First-principles data

[r²SCAN] Zn2STe (P3m1), +1.2% biaxial strain in the (11-20) plane: lowest optical phonon at the zone centre (negative if imaginary) = 29.98 cm⁻¹